Simulation summary

compound, space group, system, theory, remark, result
TiN, Fm-3m, "in tension along [211], other stresses relaxed", r2SCAN meta-GGA, -, true tensile stress σ at ε = 15% 41.6 GPa; true tensile stress σ at ε = 17.5% 41.0 GPa; true tensile stress σ at ε = 20% 38.9 GPa
amorphous 1:1:4 indium-gallium-zinc oxide, -, "Zn atom (bonded to 4 O; 3.42 Å from the defect) at an O vacancy holding one H (charge +1; as H on metal; the missing O was bonded to 1 In, 1 Ga and 2 Zn; nearest metals Ga at 1.9 Å, Zn at 2.0 Å, In at 2.5 Å, Zn at 2.6 Å and Zn at 3.3 Å)", r2SCAN meta-GGA, such values missed their lab check; a learned potential made the glass, ⁶⁷Zn NMR quadrupolar coupling parameter C_Q -19.8 MHz; η (EFG) 0.64
HfAl, Cmcm, substitutional Hf on the Al sublattice paired with a single Al vacancy, RPBE, the same calculation in r2SCAN missed its lab check on diffusion in compounds, effective defect formation energy in the stoichiometric compound at 300 °C 2.98 eV
amorphous 1:1:2 indium-gallium-zinc oxide, -, "O atom (neighbours Ga at 1.86 Å (which has 4 O), Zn at 1.99 Å (4 O), In at 2.17 Å (4 O), Zn at 2.21 Å (5 O); 3.74 Å from the defect) at an O vacancy (charge 0; the missing O was bonded to 2 In and 2 Zn; nearest metals Zn at 1.7 Å, In at 1.8 Å, In at 2.5 Å, Zn at 2.6 Å and Zn at 3.5 Å), smeared by 1 eV, energy axis anchored to the peak position measured for ZnO", r2SCAN with half a core hole, such values missed their lab check; a learned potential made the glass, leading-edge position of the O K-edge XAS at σ_abs = 0.25 Mb 532.08 eV; O K-edge XAS centroid (528–548 eV) 538.83 eV; O K-edge NEXAFS peak energy (sole peak) 536.7 eV
2H-WSe2, P63/mmc, As on W's site, G0W0 from r2SCAN + r2SCAN+rVV10 relaxation energies, not converged with the cell's size; not checked against measurements, E(0/-) - E_VBM 0.58 eV
a free-standing (001) film of 6 cation layers cut from monoclinic (P21/c) ZrO2, -, with 2 HCl taken up on each face per 27 Å² cell, LDA on r2SCAN+rVV10 geometries, not checked against measurements, "surface formation energy (mean of both faces, relative to the crystal and free HCl at 0 K) -0.42 J/m2; excess energy over the bulk monoclinic (P21/c) polymorph and free HCl molecules at 0 K -118.2 meV per cation; adsorption energy per HCl relative to the bare film (negative if favorable) -1.896 eV"
single N2 molecule in an interstitial position in amorphous 2:1 In-Ga oxide, -, "site: beside a void, species at charge 0: N2 molecule, metal bonds: none for one N and In at 2.48 Å for the other, Fermi level: CBM, reference: N2 gas", HISS, a learned potential made the glass; not checked against measurements; without dispersion; one site in one model, formation energy in charge state 0 2.77 eV
"amorphous Al2O3 with OH (rearranged, 0.9 HCl adsorbed per nm²)", -, 1.11 nm² slab cell, HSE06//r2SCAN+rVV10, "a rebuilt layer, which a real surface needn't reach; one patch of a glass that a learned potential made", "vacuum-level shift ΔE_vac from the unmodified surface, with the slab-interior potential as reference 0.96 eV"
amorphous SiO2 film surface with an areal OH density of 4.1/nm², -, "reaction Ru(tmm)(CO)3 → Ru(tmm)(CO)2* + CO (Ru(tmm)(CO)3 = tricarbonyl(trimethylenemethane)ruthenium) at a full inhibitor layer of methanesulfonic acid (bound by MeSO3H + OH* → CH3SO3* + H2O; 3.4 per nm²), in-plane cell area 1.45 nm²", r2SCAN+rVV10, "not checked against measurements; from a constrained structure, not a true saddle; one patch of a glass that a learned potential made; the constraint may raise the top; the slab has a lower form", "ΔE‡ relative to the separated reactants 2.59 eV; reaction barrier from the adsorbed state 3.26 eV; change in transition-state energy on inhibition, inhibited minus uninhibited, most favourable site on each surface 1.55 eV"
rock-salt MgO, -, Co_{i} defect, DD-RSH-CAM, a lower state may be missing; a charge may not be stable; a further charge may be stable; this method missed its lab check, lowest stable charge state -1 e
H out-diffusion at the Ru(0001) surface, -, "H adlayer at 10.5 at./nm² (6 at./cell), only the most weakly held atom starting below the surface, from its energetically preferred site within a depth of 2.15 Å to its preferred surface site", rev-vdW-DF2, "not checked against measurements; rough, as the saddle is mainly a motion of other atoms; the saddle leads to a state with another adatom moved", zero-point energy (ZPE) contribution to the activation barrier -0.04 eV; pre-exp. factor (300 °C) 9.9e+12 s⁻¹
tungstenite (WS2), P6_3/mmc, "C_{S}–C_{S} center, 2H polytype, at the measured lattice, charge -2, atom: S with 3 W at 2.39 to 2.42 Å, 3.2 Å from the defect", r2SCAN ΔSCF, "such values missed their lab check, which had only other elements", "S 2p core-level shift relative to the perfect crystal -1.01 eV; initial-state component of the sulfur 2p XPS chemical shift, referenced to the defect-free host -1.01 eV; ΔE_B(S 2p) due to final-state effects (vs. the pristine host) 0.00 eV"
parkerite (Ni3Bi2S2), -, "r2SCAN-relaxed structure, c < b < a", r2SCAN + Boltzmann transport with a constant mean free path, not checked against measurements, "transverse orbital magnetoresistance ratio averaged over three axes for field times mean free path of 100 T nm 1.4 %; transverse orbital magnetoresistance ratio averaged over three axes for field times mean free path of 1000 T nm 41 %; longitudinal Lorentz-force magnetoresistance Δρ/ρ_0 (three-axis mean, B × mean free path = 100 T nm) 0.79 %; longitudinal Lorentz-force magnetoresistance Δρ/ρ_0 (three-axis mean, B × mean free path = 1000 T nm) 18 %"
baddeleyite-type HfO2, -, "Pd_{Hf} defect, total spin moment of 1 μB in the -1 charge state and 0 μB in the -2 charge state, with a metastable structure in the -1 charge state", HISS, a lower electronic state was found; the host also self-traps holes; such values missed their lab check, "E_em^vert (h⁺ capture, initial q = -2) 1.38 eV; E_abs for hole photoemission to the valence band from q = -1 (vertical) 4.27 eV"
elementary step BHBr2* + * → BHBr* + Br* on Mo(111), -, -, rev-vdW-DF2, this method missed its lab check; a reactant or product has no intact minimum; further bonds break past the saddle, "E_TS − E_IS, with the adsorbed reactant as initial state 0.05 eV; E_TS − E(gas-phase reactant) -2.85 eV"
zincblende carborundum, -, "C-site Mn, charge state +1, 2 unpaired electrons, off-site Mn resembling a vacancy-interstitial pair", HSE06 hybrid DFT, "from a small supercell, whose images affect the defect strongly", manganese–silicon separation (3 closest Si atoms neighbouring Mn or its initial position) 2.14 Å; k_stretch(Mn–Si) for the 3 nearest Si neighbouring Mn or its starting site 14.2 eV/Å²; manganese–carbon separation (3 closest C atoms neighbouring Mn or its initial position) 2.27 Å; k_stretch(Mn–C) for the 3 nearest C neighbouring Mn or its starting site 2.8 eV/Å²; Mn–Si distance (4th nearest Si among the neighbors of Mn and of its original site) 2.76 Å; longitudinal spring constant between manganese and its 4th nearest silicon atom among the neighbors of its relaxed and initial positions -1.0 eV/Å²
second transition state in the aqueous cleavage of the Si-O bond of Si(OH)3-OSiH3 (a cluster model of SiO2) by acid hydrolysis with H3O⁺, -, "1 further explicit water, etchant at 1 mol/L, associative path; at this point: Si-O breaks and H transfer", B3LYP-D4/C-PCM, -, Si-O bond distance (bond to the leaving group) 2.279 Å; unsigned wavenumber of the imaginary mode 163 cm^-1
InGaZnO4, P2/m, "S_{O} defect, Ga and Zn ordered in rows, charge +1, spin 1/2, on the O site with 2 Ga and 2 Zn at a mean 2.03 Å, about Cs symmetry, nucleus: O with 1 Zn at 1.95 Å and 3 In at 2.17 to 2.18 Å, 2.94 Å from the atom with the most spin", HSE06 hybrid DFT, this charge is never the stable one, ¹⁷O A-tensor eigenvalue of smallest magnitude -4.68 MHz; principal component of A(¹⁷O) with the second-largest magnitude -4.71 MHz; ¹⁷O HFC principal value A_ii (greatest in magnitude) -40.1 MHz; core spin-polarisation contribution to A_iso(¹⁷O) 10.2 MHz
free-standing single layer of 1T-SnS2 with one adsorbed sodium atom, -, -, HSE06 hybrid DFT, "such sites, shapes and spins missed their lab check", "M_tot (spin only, q = +1) 0.0 Bohr magnetons; d(Na–S) to the nearest neighbour at q = +1 2.85 Å; vertical distance of Na above the outermost atomic plane, charge +1 1.94 Å; q_Bader(Na), charge state +1 0.91 e; M_tot (spin only, q = -1) 0.0 Bohr magnetons; d(Na–S) to the nearest neighbour at q = -1 2.74 Å"
"B–Cl bond cleavage in adsorbed BCl on Rh(111), leaving B* and Cl*", -, -, harmonic transition-state theory on r2SCAN+rVV10//rev-vdW-DF2, the same calculation in rev-vdW-DF2 missed its lab check on barriers; the slab's lower magnetic state isn't used, log10 of the rate constant of the forward reaction in s⁻¹ at 200 °C 2.2; log10 of the rate constant of the forward reaction in s⁻¹ at 300 °C 4.0; log10 of the rate constant of the forward reaction in s⁻¹ at 400 °C 5.2; log10 of the reverse reaction rate per site in s⁻¹ at unit coverages and 300 °C 4.9
a-Si3N4 surface bearing 4.3 NH2 groups and 4.3 NH groups per nm², -, "reaction RuO4 → RuO4* (in which the surface's Si-N bond parts) at a full inhibitor layer of acetic acid (bound by AcOH + NH2* → C2H3O2* + NH3; 4.3 per nm²), in-plane cell area 1.16 nm²", HSE06-D3(BJ)//r2SCAN+rVV10, "not checked against measurements; from a constrained structure, not a true saddle; its edge-sharing tetrahedra may be unusually reactive; its electronic state is in doubt; one patch of a glass that a learned potential made; the slab has a lower form", "ΔE‡ relative to the separated reactants 3.09 eV; reaction barrier from the adsorbed state 3.75 eV; change in transition-state energy on inhibition, inhibited minus uninhibited, most favourable site on each surface 2.54 eV"
"aqueous conversion of [In(C2O4)(OH)(H2O)3] (octahedral, singlet, ligand bound by 2 carboxyl O) to [In(C2O4)(OH)(H2O)2] (trigonal bipyramidal, singlet, ligand bound by 2 carboxyl O)", -, "balanced by liquid water; ligand, in any protonation state: oxalate", LC-ωPBE-D3(BJ)/SMD//B3LYP-D4 with no outer waters, not checked against measurements, standard ΔG at 25 °C 16.0 kJ/mol
reactant complex of the gas-phase protolysis MoO2Cl2 + HN(CH3)2 → MoO2(N(CH3)2)Cl + HCl, -, singlet state, ωB97M-V//ωB97X-D3(BJ), not checked against measurements, relative enthalpy at 298 K (vs. separated reactants) -92.8 kJ/mol
gas-phase dissociative ionization e⁻ + SiCl2(py) → SiCl(py)⁺ + Cl + 2 e⁻, -, py: pyridine, B2GP-PLYP-D3(BJ)//ωB97X-D3(BJ), not checked against measurements, minimum energy thermochemically required for the reaction at 0 K 9.90 eV
O interstitial in amorphous In-Ga-Zn-O (In:Ga:Zn = 2:1:1), -, "charge -2, as an oxide ion, with O bonded to Ga at 1.86 Å, Zn at 1.89 Å, In at 2.17 Å", r2SCAN meta-GGA, a learned potential made the glass, highest harmonic vibrational frequency of the defect atoms (host fixed) 665 cm^-1; AIM charge q(O) of that atom -1.29 e
product complex of the gas-phase silylation Sc(MeCp)3 + SiH4 → Sc(MeCp)2(SiH3) + MeCpH, -, singlet; MeCpH: 1-methylcyclopentadiene, ωB97X-D3(BJ), -, "S_rel (298 K, 1 bar, separated reactants as zero) -133.6 J/(mol K); Hirshfeld partial charge summed over the first reactant's atoms 0.27 e"
free-standing (11-20) film of 4 cation layers cut from hexagonal (P-3m1) La2O3, -, "indexed with a = 3.9 Å, b = 3.9 Å, c = 6.1 Å, no adsorbates", r2SCAN+rVV10, this method missed its lab check, "interlayer relaxation between cation layers 1 and 2 relative to the bulk (numbered from the surface, averaged over both faces) -6.8 %; interlayer relaxation between cation layers 2 and 3 relative to the bulk (numbered from the surface, averaged over both faces) 5.8 %"
Cu(111) (clean surface), -, "reaction HfCp(NMe2)3 → C11H22HfN3* + H* (by C-H scission; HfCp(NMe2)3 = (cyclopentadienyl)tris(dimethylamido)hafnium) at a full inhibitor layer of pyridine (bound by pyridine → C5H4N* + ½ H2; 4.7 per nm²), less one molecule per cell,, in-plane cell area 1.48 nm²", rev-vdW-DF2//r2SCAN+rVV10, not checked against measurements, "ΔE‡ relative to the separated reactants 0.89 eV; reaction barrier from the adsorbed state 1.62 eV; change in transition-state energy on inhibition, inhibited minus uninhibited, most favourable site on each surface 1.23 eV"
isolated neutral Tc–Bi atom pair, -, "different orbitals for different spins, lowest state found", scalar-relativistic LDA, unlike r2SCAN's, number of spin-up minus spin-down electrons with the atoms 0.5 Å apart 2; number of spin-up minus spin-down electrons with the atoms 1 Å apart 0.00; number of spin-up minus spin-down electrons with the atoms 1.1 Å apart 0.00; number of spin-up minus spin-down electrons with the atoms 1.2 Å apart 0.00; number of spin-up minus spin-down electrons with the atoms 1.5 Å apart 0.00; number of spin-up minus spin-down electrons with the atoms 2.2 Å apart 2
"H/Si(100)-(2×1) (1 ML, one H per dimer atom)", -, "surface Si atom (bonded to 3 Si, and to O of the adsorbate; level with the adsorbate-free surface's top heavy atom) beside reacted MeCHO (turned into C2H5O (with H from the slab, on Si)), adsorbed at a surface density of 0.85 × 10¹⁴ per cm²", PBEsol ΔSCF on r2SCAN+rVV10 geometries, other products may be lower, "E_B(Si 2p3/2) (adsorbate-free surface E_vac = 0, calibrated to one experimental line) 104.71 eV; Si 2p3/2 relative binding energy (substrate line set to zero) 0.72 eV"
tetragonal PbTiO3, -, Ta_{Ti} defect, DD-RSH-CAM, -, Ta–O nearest-neighbour bond length for charge +1 1.80 Å; off-centre displacement of the Ta atom at charge +1 0.13 Å; Ta–O nearest-neighbour bond length for charge 0 1.82 Å; off-centre displacement of the Ta atom at charge 0 0.16 Å
wurtzite AlN, -, "As_{Al} defect, charge -1, spin 1/2, about Cs symmetry, nucleus: Al with 4 N at 1.83 to 1.91 Å, 3.42 Å from the atom with the most spin, mean of 2 alike", PBEsol on HSE06 geometries, this charge is never the stable one, quadrupole coupling constant C_Q(²⁷Al) -5.85 MHz; atomic spin population (Voronoi partitioning) 0.003 electrons